DFT results

Compound  Space group  Functional  Remark  Formation energy [eV/atom]
Hf2NbO6 (hafnium niobium oxide)  P-3m1, #164  DFT-r2SCAN  -  -3.3
MgZnSc4Se8  F-43m  DFT-PBEsol  -  -1.5
Nb-Ta compound NbTa2  P-3m1, #164  revPBE  -  0.3
InGaPBi  Cm  DFT-r2SCAN  doubtful: it includes the strain energy of another functional's geometry  -0.2
Li3Al  I4/mmm  DFT-PBE  -  -0.1
Cu-Ni-Sn compound Cu5NiSn2  Amm2, #38  MS2  doubtful: it includes the strain energy of another functional's geometry  -0.1
Ti-Mo-Co compound TiMoCo6  P-6m2, #187  DFT-r2SCAN  -  0.0
Ga4NP2As  R3m, #160  DFT-PBE  -  -0.2
B2NP  R3m, #160  MS2  -  -0.3
Ti2SbAsTe5  P3m1, #156  LAK  doubtful: it includes the strain energy of another functional's geometry  -0.1
KHgAs (potassium mercury arsenide)  P6_3mc, #186  DFT-PBEsol  -  -0.3
TiNbNi2Si4 (titanium niobium nickel silicide)  P2/m, #10  MACE-MPA-0 (machine-learned potential)  -  -0.5